Sr(NH2)2 in I41/amd was studied in DFT (r2SCAN), where its formation energy per atom equals -0.64 eV atom⁻¹. In the lab, Sr(NH2)2 (I41/amd) shows a formation enthalpy of -83.2 kcal/mol (298 K). CaCu2O4 in I4_1/a (at 600 K) was studied in DFT (r2SCAN), where its lattice thermal conductivity equals 7.8 W/m-K, its monoisotopic lattice thermal conductivity equals 7.8 W/m-K, its lattice thermal conductivity κ_L for 100 nm grains equals 5.7 W/m-K, its thermal diffusivity of the lattice equals 2.2 mm²/s, its constant-volume volumetric heat capacity ρc_v equals 3.50 MJ/(m³ K) and its heat-capacity-weighted anharmonic phonon linewidth as a percentage of frequency equals 2.2. Within DFT (r2SCAN), NiBe in Pm-3m is found to have a vibrational free energy F_vib at T = 50 K of 66 meV atom⁻¹, a vibrational free energy F_vib at T = 100 K of 65 meV atom⁻¹, a vibrational free energy F_vib at T = 200 K of 58 meV atom⁻¹, a vibrational free energy F_vib at T = 298 K of 43 meV atom⁻¹, a vibrational free energy F_vib at T = 600 K of -37 meV atom⁻¹ and a vibrational free energy F_vib at T = 1000 K of -200 meV atom⁻¹. Within HSE06 + spin-orbit coupling, electrons in Bi2MgHfO6 in R3 is found to have a peak τ-scaled power factor σS²/τ at room temperature of 9.6 ×10¹⁰ W/(m K² s), a peak τ-scaled power factor σS²/τ at 600 K of 23 ×10¹⁰ W/(m K² s) and a peak τ-scaled power factor σS²/τ at 900 K of 33 ×10¹⁰ W/(m K² s). Within r2SCAN+U, Ba6Y2Co4O15 in P2/c (remark: without LO-TO splitting) is found to have a maximum zone-center phonon frequency (no LO-TO splitting) of 734 1/cm. Within DFT (r2SCAN), La3MgAlS7 in P6_3 (at 600 K) is found to have a frequency at 50% cumulative lattice thermal conductivity of 37 1/cm and a frequency at 90% cumulative lattice thermal conductivity of 128 1/cm. Within DFT (r2SCAN), BaZnB2O5 in C2 is found to have an average on-site force constant of Ba of 97 N/m, an average on-site force constant of Zn of 196 N/m, an average on-site force constant of B of 627 N/m and an average on-site force constant of O of 343 N/m. Ba2Ti4O9F2 in C2/m was studied in DFT (r2SCAN), where its RMS atomic displacement (O, a axis, 298 K) equals 0.081 Å, its rms displacement u_rms of O along [010] at T = 298 K equals 0.081 Å, its O c-axis RMS displacement at 298 K equals 0.083 Å, its RMS atomic displacement (F, a axis, 298 K) equals 0.090 Å, its rms displacement u_rms of F along [010] at T = 298 K equals 0.093 Å and its F c-axis RMS displacement at 298 K equals 0.088 Å.